Calculated properties

At the PET-OMat-S (machine-learned potential) level, tetragonal CaNi2Zn2 (I4/mmm, #139) shows an incompressibility of 81 GPa.

According to DFT (PBEsol), tetragonal BaHN (I4mm, #107) has an incompressibility of 51 GPa.

At the r2SCAN meta-GGA level, tetragonal CdPb4SSe4 (I-4m2, #119) (cell parameters taken from CdHg4SSe4) shows a lowest optical-branch frequency at the BZ center (negative for an imaginary mode) of -95.38 cm^-1.

According to PET-OMat-S (machine-learned potential), tetragonal CaCdGe (P4/nmm, #129) has a C44 of 26.81 GPa, a polycrystalline Poisson's ratio ν (Hill average) of 0.257, an isotropic aggregate VP of 4.005 km/s, a transverse elastic wave velocity in the polycrystal of 2.291 km/s and a ΘD (elastic) of 261.3 K.

At the r²SCAN+D3(BJ)-ATM level, monoclinic Rb4RuO4 (C2/m, #12) (shear strain of +3.38% between the [100] and [010] directions) shows a total magnetic moment per atom of 0.22 μB per atom.

According to r2SCAN meta-GGA, monoclinic CsCuAlF6 (C2, #5) (remark: doubtful: two programs disagree under PBEsol) has a Cu-site bond length averaged over the 4 nearest neighbours of 1.935 Å.

At the DFT-LDA level, InGa3AsSb3 (Pm) shows an atomic volume of 27.8 Å3/atom.

According to DFT-LDA, tetragonal Ta2Pd3Ag (P4mm, #99) has an atomic volume of 15.5 Å3/atom.

At the PET-OMat-S (machine-learned potential) level, SrCuAs (P63/mmc) shows a lowest optical-branch frequency at the BZ center (negative for an imaginary mode) of 75.63 cm^-1.

At the HSEsol level, tetragonal LaAg2Al2 (I4/mmm, #139) (at 1.5 GPa) shows a lowest optical-branch frequency at the BZ center (negative for an imaginary mode) of 59.95 cm^-1.

At the optB88-vdW level, monoclinic SnSi3O8 (C2/m, #12) shows a computed lowest direct bandgap of 3.037 eV.

At the DFT-LDA level, tetragonal LaRuCuB2 (I-4m2, #119) shows an enthalpy of formation of -0.23 eV per atom.

At the PET-OMat-S (machine-learned potential) level, tetragonal Y3Pt2Ga (P4/mmm, #123) shows an incompressibility of 88 GPa.

At the HSE06 hybrid DFT level, Ti2Ni (I4/mmm) shows a lowest optical-branch frequency at the BZ center (negative for an imaginary mode) of 170.3 cm^-1.

At the MS2 level, trigonal WVS3Se (P3m1, #156) ((0001) biaxial strain, ε = +1%) shows a total magnetic moment per atom of 0.16 μB per atom.

At the M06 level, orthorhombic InPS3 (Immm, #71) (remark: doubtful: the run may have ended in a false, metastable or unconverged electronic or spin state) shows a computed lowest direct bandgap of 3.454 eV.

According to DFT (PBEsol), tetragonal TiMoRh3Co3 (P-4m2, #115) has an enthalpy of formation of -0.29 eV per atom.

According to evGW@r²SCAN, monoclinic Rb4HCl2Br (P2/m, #10) (+0.5% [100] uniaxial strain) has a computed lowest direct bandgap of 7.168 eV.

At the DFT (PBEsol) level, hexagonal TaCoGe (P63mc, #186) shows a lowest optical-branch frequency at the BZ center (negative for an imaginary mode) of 116.5 cm^-1.

At the DFT (PBEsol) level, tetragonal Y2CoPdC (P4/mmm, #123) shows an enthalpy of formation of -0.58 eV per atom.

According to DFT (PBEsol), Cs4Li4Te3S (I4mm) (remark: doubtful) has an average electron effective mass of 0.73 m₀.

At the r²SCAN-L level, Ba3Ca3SeS5 (Cm) shows an enthalpy of formation of -2.30 eV per atom.

At the DFT-LDA level, Rb2NaIrO6 (Fm-3m) shows a computed lowest direct bandgap of 0.299 eV.

At the DFT (PBEsol) level, triclinic Ag2Hg2P2Se3S5 (P1, #1) shows an atomic volume of 22.3 Å3/atom.

At the r²SCAN+rVV10 level, ZrPt2S2Se4 (P3m1) (+4.5% shear strain between [11-20] and [1-100]) shows a DOS within ~0.2 eV of EF of 0.102 states/eV per atom, a strain energy of 7.805 meV/atom and a shear stress component of 2.567 GPa.

At the PET-OMat-S+D3(BJ) (machine-learned potential) level, monoclinic Ga8P3As4Sb (Pm, #6) shows an atomic volume of 22.5 Å3/atom.

According to DFT-LDA, rhombohedral NaGeCl3 (R3c, #161) ((0001) biaxial strain, ε = +1.5%) has a computed electronic band gap of 3.76 eV.

At the r2SCAN meta-GGA level, MgPd5 (Cmmm) (+1.2% biaxial strain in the (001) plane) shows a DOS within ~0.2 eV of EF of 0.977 states/eV per atom, a strain energy of 1.994 meV/atom and an average in-plane stress (σxx + σyy)/2 (tensile > 0) of 1.482 GPa.

At the HSE06 hybrid DFT level, monoclinic Cu4Fe2SiGeS8 (Pm, #6) shows a computed electronic band gap of 1.97 eV.

At the DFT (PBEsol) level, tetragonal MgCdSe2 (P-4m2, #115) shows a lowest optical-branch frequency at the BZ center (negative for an imaginary mode) of 54.95 cm^-1, a lattice thermal conductivity at 300 K, averaged over x, y and z of 6.474 W/m·K, a phonon thermal conductivity perpendicular to the c-axis at 300 K of 6.724 W/m·K, a c-axis κ_lat at 300 K of 5.973 W/m·K and an average lattice thermal conductivity of the isotopically pure crystal at 300 K of 6.653 W/m·K.

According to r2SCAN meta-GGA, AlB2-type niobium diboride (P6/mmm, #191) has an atomic volume of 9.2 Å3/atom.

At the SevenNet-0+D3(BJ) (machine-learned potential) level, tetragonal Ag4Au2TaNbS8 (P-4m2, #115) ((001) biaxial strain, ε = -3%) shows an atomic volume of 25.0 Å3/atom.